DFT results

| Crystal | Symmetry | Functional | Result |
|---|---|---|---|
| Ba4N2FCl | R-3m | DFT-PBEsol | lowest ω_opt(Γ) (< 0 if imaginary) 22.07 cm-1 |
| AgSn2 | I4/mcm | DFT-PBEsol | lowest ω_opt(Γ) (< 0 if imaginary) 33.83 cm-1 |
| LuNi4Al | F-43m | DFT-PBEsol | lowest ω_opt(Γ) (< 0 if imaginary) 98.58 cm-1; electron-phonon coupling parameter 0.332; electron mean free path λ (300 K) 4.115 nm |
| BaPtZn2Ga | I4mm | DFT-PBEsol | lowest ω_opt(Γ) (< 0 if imaginary) 57.35 cm-1 |